Within RPA on RPBE's orbitals, for r2SCAN+rVV10's lowest face, Ba2TiO4 (space group I4/mmm) is found to have a surface energy γ (RPA) of 0.50 J/m².

Within r²SCAN, Dy2Se3 (space group Fddd) (remark: 4f moments left out) is found to have a magnetic moment of 0.00 μB per atom.

Within r²SCAN, the (10-11) surface of La2Rh3Cu (space group R-3m) is found to have an E_surf of 1.34 J/m².

LiPbInO4 (space group P4322) was studied in r2SCAN+rVV10, where its modulus of rigidity equals 51 GPa and its Young modulus equals 130 GPa.